| formula | space group | system | theory | wavenumber of the lowest-lying optical phonon at the Brillouin zone centre (negative if imaginary) [cm^-1] |
|---|---|---|---|---|
| InN | - | under biaxial strain of +1.5% in the (0001) plane, other dimensions fixed | GGA-PBEsol | 86.34 |
| tetragonal Ge$_9$Si | I$\bar{4}$m2 | - | Tersoff (force field) | 81.53 |